Computed values

[r2SCAN] N on O's site near the interface of amorphous SiO2 on amorphous InGaZnO4 (model 2), 3.5 Å into the amorphous InGaZnO4 from interface 1 (remark: one site in one model; a metastable level in HSE06; the glass itself may hold the carrier; includes a wider rearrangement of the stack; an unsure charge correction; the same calculation in HSE06 missed its lab check): Et − Ev (+3/+1), a-InGaZnO4 = 1.50 eV